Simulation summary

Zn3Cd2MgO6, (10-10)-oriented film, about 10 Å thick ({11-20} on the underlying hexagonal axes); HSE06@PBE; conduction band minimum below the vacuum level 4.56 eV